DFT results

| crystal | space group | system | method | remark | result |
|---|---|---|---|---|---|
| Au2InGa2 | P63/mmc, No. 194 | - | RPBE + Boltzmann transport | the same calculation in r2SCAN missed its lab check | electron mean free path at 295 K, as ρλ over the phonon-limited resistivity (along a) 7.11 nm; electron mean free path at 295 K, as ρλ over the phonon-limited resistivity (along c) 5.42 nm; current-weighted electron mean free path at 295 K (along a) 7.52 nm; current-weighted electron mean free path at 295 K (along c) 6.34 nm |
| the asymmetric 90° grain boundary (-7 -4 5)/(1 -2 1) in θ-CuAl2 | - | - | PBEsol + Landauer transport | the same calculation in r2SCAN missed its lab check on pure metals' clean boundaries | specific resistance 0.781 fΩ m²; mean electron reflection probability (incident from the (-7 -4 5) grain) 44.1 %; mean electron reflection probability (incident from the (1 -2 1) grain) 43.1 %; Landauer conductance per area 0.5582 ×10¹⁵ S/m² |
| a-InGaZnO (In:Ga:Zn = 4:2:3) | - | O atom (bonded to 3 In and 1 Zn; 3.55 Å from the defect) at an O vacancy holding two H (charge +2; as one H on metal and a hydroxyl; the missing O was bonded to 2 In and 2 Ga; nearest metals Ga at 1.8 Å, Ga at 2.2 Å, In at 2.4 Å, In at 2.5 Å and Zn at 3.5 Å) | HSE06 on r²SCAN geometries | such values missed their lab check; a learned potential made the glass | quadrupole coupling C_Q of ¹⁷O -1.41 MHz |
| Ru (0001), bare | - | inhibitor layer of acetylacetone (enol) (bound by Hacac → C5H7O2* + ½ H2), surface cell area 1.57 nm² | optB88-vdW//r²SCAN+rVV10 | r2SCAN+rVV10 missed its lab check on layers' densities and losses | saturation coverage (until sites run out or further molecules gain over 1.9 eV less than the first) 3.2 molecules per nm² |
| diamond cubic Si | Fd-3m, No. 227 | substitutional Ni impurity, charge -1, spin 1/2, about Cs symmetry, nucleus: Si with 1 Ni at 2.27 Å and 3 Si at 2.35 to 2.39 Å, 2.27 Å from the atom with the most spin, mean of 2 alike | r²SCAN on HSE06 geometries | not the lowest state that a search found; the ground state is unsure | net spin on the atom (in its Voronoi cell) 0.113 electrons |
| Al7BN8 | Cm, No. 8 | Mg interstitial, ordered phase of the alloy | r²SCAN | may be far off, from a poor partition | Bader charge of the Mg atom (defect charge +2) 1.69 e |
| aqueous-phase conversion of [In(H2O)6]³⁺ to [In(C10H8N2)(H2O)4]³⁺ by uptake of neutral C10H8N2 and loss of 2 H2O | - | ligand, in any protonation state: 2,2′-bipyridine | r²SCAN-D4/SMD//B3LYP-D4 with 12 explicit outer waters | the same calculation in ωB97M-V/SMD missed its lab check; the method's mean absolute error on like measurements is 1.9 log units | log10 of the binding constant at 25 °C 7.8 |
| gaseous MoH2Cl | - | name: chlorodihydridomolybdenum | ωB97M-V//ωB97X-D3(BJ) | - | Mo 4d share of the orbital emptied by vertical ionization 73 %; Cl 3p share of the orbital emptied by vertical ionization 16 %; Mo 5s share of the orbital emptied by vertical ionization 8 %; root-mean-square radius of the orbital emptied by vertical ionization 1.4 Å |
| oxygen vacancy in amorphous In–Ga–Zn–O (In:Ga:Zn = 1:3:2) | - | sample #6, 168 atoms | HSE06 + transition-state theory with r²SCAN prefactors | a learned potential made the glass; not checked against measurements | log10 of the defect's diffusivity in cm²/s (charge +2, at 100 °C) -26.0; log10 of the defect's diffusivity in cm²/s (charge +2, at 200 °C) -21.2; log10 of the defect's diffusivity in cm²/s (charge +2, at 300 °C) -18.0; log10 of the defect's diffusivity in cm²/s (charge +2, at 400 °C) -15.8 |
| one Li atom on defect-free freestanding single-layer InSe | - | at the first-order saddle point of the penetration path | r²SCAN+rVV10 | the spin state depends on the k-mesh | Hirshfeld moment of Li 0.01 μB; net spin moment 1 μB |
| atomic H adsorbed on Rh(111) precovered with 6.0 CH3C per nm² | - | 1.01 nm² cell | rev-vdW-DF2 | this method missed its lab check on clean surfaces | formation energy (against H2(g)) -0.51 eV; change in adsorption energy from the clean surface (positive if weaker) 0.01 eV |
| H-passivated Ge(110) | - | reaction SiH2Cl2(g) + H* → SiHCl2* + H2(g) (exchange with a surface group; the two bonds swap partners) at a surface Ge atom, 1.36 nm² supercell | rev-vdW-DF2//r²SCAN+rVV10 | not checked against measurements | adsorption energy before reaction (negative if bound) -0.22 eV; reaction energy (from the separated reactants to the separated products) -0.38 eV; reaction energy (from the separated reactants to the adsorbed products, before desorption) -0.42 eV; desorption energy of the gaseous product 0.05 eV |
| free-standing (001) slab of polar orthorhombic (Pca21) ZrO2 with 6 cation layers | - | polar axis [001], (1×2) surface cell of 53 Å² with 1 × (OH⁻ adsorbed on the P+ surface, H⁺ on the P− surface) | HSE06 on r²SCAN+rVV10 geometries | not checked against measurements | energy of the crystal that it was cut from relative to the bulk monoclinic (P21/c) phase 62.7 meV per cation |
| GaAs | F-43m | Te on As's site at the intrinsic stacking fault on (111), charge +1 | r²SCAN (VASP) | not checked against measurements; uncertain by about 0.005 eV from the potential step across the fault | segregation energy (on the site nearest the fault plane, negative if bound, from the side of the polar fault on which the guest's energy is lower) -0.046 eV |
| electron-impact ion-pair formation from gas-phase Mo(OH)4 yielding Mo(OH)3⁺ and OH⁻ | - | - | ωB97M-V//ωB97X-D3(BJ) | not checked against measurements; a ground state's spin is unsure | thermochemical threshold energy at 0 K 9.39 eV |
| InGaZnO4 | P2/m, No. 10 | Ag atom occupying a Ga lattice site, Ga and Zn ordered in rows, charge -1, spin 1/2, about Cs symmetry, nucleus: O with 1 Ga at 1.90 Å, 2 Zn at 2.02 Å and 1 Ag at 2.15 Å, 2.15 Å from the atom with the most spin | HSE | the sign means little, as η is near 1 | quadrupole coupling eQVzz/h of ¹⁷O 1.54 MHz; field-gradient asymmetry η 0.94 |
| isolated system of one neutral vanadium atom and one neutral hafnium atom | - | lowest-lying state found, central collision (b = 0), energy in the centre-of-mass frame | scalar-relativistic PBE0 | not checked against measurements; lacks spin-orbit coupling, which matters here | distance of closest approach (at 1 eV) 1.700 Å; distance of closest approach (at 3 eV) 1.616 Å; distance of closest approach (at 10 eV) 1.465 Å; distance of closest approach (at 30 eV) 1.277 Å; distance of closest approach (at 100 eV) 1.043 Å |
| zinc-blende BP | - | Mo atom occupying a B lattice site, defect density 1e20 cm-3, +1 charge state, 2 unpaired spins, electron-phonon scattering not included | HSE06 (partly with r²SCAN force constants) + T-matrix and Boltzmann transport | the same calculation in r2SCAN missed its lab check on dopants that give free carriers; leaves out scattering by the defect's spin or reorientation; from a small supercell, whose images affect the defect strongly | reduction of the lattice thermal conductivity at 300 K 75 %; added thermal resistivity at 300 K 5.6 m K/kW |
| zinc-blende InAs | F-43m, No. 216 | Si atom occupying an As lattice site, defects of charge -1 at 1 × 10²⁰ cm⁻³, no scattering by free electrons or holes | HSE06 (partly with r²SCAN force constants) + T-matrix and Boltzmann transport | the same calculation in r2SCAN missed its lab check on dopants that give free carriers; the defect's scattering is probably a little low | lattice thermal conductivity at 300 K (with only the defect's force-constant change) 24.9 W/(m K) |
| clean Si(001)-(2×1) with a top layer of Ge | - | reaction GeH4(g) → GeH3* + H* (dissociative adsorption) at the two atoms of one dimer (bare Ge and bare Ge), 2.36 nm² supercell | r²SCAN+rVV10 | this method missed its lab check on barriers | activation barrier (from the adsorbed state) 0.61 eV; transition-state energy (relative to the separated reactants) 0.23 eV; reverse barrier 1.95 eV; overall barrier (largest rise from any state to a later one) 0.61 eV |
| a-InGaZnO (In:Ga:Zn = 2:1:1) | - | Ga atom (neighbours O at 1.89, 1.92, 1.99 and 2.08 Å; H at 1.58 Å; nearest metal Zn at 2.88 Å; 1.58 Å from the defect) at an O vacancy holding two H (charge 0; as two H on metals; the missing O was bonded to 2 Ga and 1 Zn; nearest metals Ga at 1.9 Å, Zn at 1.9 Å, Ga at 2.2 Å, Ga at 2.8 Å and In at 3.6 Å) | LAK ΔSCF on r²SCAN geometries | not checked against measurements; a learned potential made the glass; includes a lasting rearrangement of the glass | core-level Ga 2p binding-energy shift (relative to its element's mean in the defect-free film) -0.29 eV |
| a-InGaZnO (In:Ga:Zn = 1:1:2) | - | Zn atom (bonded to 5 O; 3.52 Å from the defect) at an O vacancy holding one H (charge +1; as H on metal; the missing O was bonded to 2 In and 2 Zn; nearest metals Zn at 1.9 Å, In at 2.1 Å, In at 2.5 Å, Zn at 3.0 Å and Ga at 3.4 Å) | HSE06 on r²SCAN geometries | such values missed their lab check; a learned potential made the glass | quadrupole coupling C_Q of ⁶⁷Zn 15.1 MHz |
| a-Ta2O5 functionalized with OH at 4.7 groups/nm² | - | surface O atom (bonded to H and Ta, and to Ti of the adsorbate; 1.0 Å below the adsorbate-free surface's top heavy atom) beside the adsorbed product of the step O-H* + Ti(NMe2)4 → O-Ti(NMe2)3* + HNMe2, coverage 0.79 × 10¹⁴ cm⁻² | r²SCAN ΔSCF on r²SCAN+rVV10 geometries | its lab check passed, but had no case like this; one small patch, and a learned potential made the glass; the surface is metastable, as it has a lower form; the product may have lower forms | core-level O 1s binding energy (from the vacuum level of the adsorbate-free surface, calibrated to one measured line) 536.09 eV; core-level O 1s binding-energy shift (relative to the substrate's own line) 0.86 eV; initial-state part of the O 1s shift (relative to the substrate's own line) 0.01 eV; final-state (screening) part of the O 1s shift (relative to the substrate's own line) 0.85 eV |
| gaseous TaOF2 | - | name: difluorooxotantalum | ωB97M-V without VV10//ωB97X-D3(BJ) | not checked against measurements | mean static electronic polarizability 6.39 Å³ |